DFT results

Compound; Case; Functional; Remark; Solution energy (taking up rock-salt BaO and giving off monoclinic HfO2) [eV per Ba]; Change in vacuum-level offset upon doping (face nearer the dopants minus far face) [eV]
free-standing HfO2 slab (parent phase: monoclinic P21/c, orientation: (-111), cation layers: 6); 1 Hf of the outermost cation layer replaced by Ba, with 1 O vacancy, per 44 Å² cell, no adsorbates; r2SCAN on r2SCAN+rVV10 geometries; not checked against measurements; -1.126; -1.92